DFT results

r²SCAN predicts that AcNi2As2 (I4/mmm) has a cell volume per atom of 18.7 A^3/atom.

r2SCAN+rVV10 gives Ba(SeH)2 (P212121) a cell volume per atom of 25.2 A^3/atom.

r²SCAN predicts that K3NaCl4 (P4/mbm) has a cell volume per atom of 29.4 A^3/atom.

r²SCAN gives NdRu2B2 (Fddd) a cell volume per atom of 14.8 A^3/atom.